Simulation summary

r2SCAN gives CuZnS₂O₈ in P2₁/c a rms displacement along one axis at 0 K (Cu) of 0.045 Å, a rms displacement along one axis at 0 K (Zn) of 0.044 Å, a rms displacement along one axis at 0 K (S) of 0.040 Å and a rms displacement along one axis at 0 K (O) of 0.060 Å.